DFT results

Q: What does HSE06 give for interstitial O near the interface of amorphous HfO2 on amorphous In3GaZn2O8 (5.1 Å into the amorphous HfO2 from interface 1, bonded to 2 Hf + 1 O at charge 0, bonded to 3 Hf at charge -2) (remark: one site in one model; this method missed its lab check)?
A: The (0/-2) charge transition level above the a-In3GaZn2O8 VBM is 1.15 eV, the energy from the 0/-2 transition level up to the amorphous In3GaZn2O8 CBM is 1.12 eV, the (0/-2) charge transition level above the a-HfO2 VBM is 1.61 eV and the energy from the 0/-2 transition level up to the amorphous HfO2 CBM is 3.94 eV.